{"compound": "(11-20)-oriented NiAg2Cu4 surface", "space_group": "R3m", "system": "4.0 Å thick", "method": "r²SCAN", "work function [eV]": 4.34}
{"compound": "BaSrGe2", "space_group": "Pmc21", "system": "(010) surface, 6.3 Å film", "method": "GGA-PBEsol", "calculated band gap [eV]": 0.00}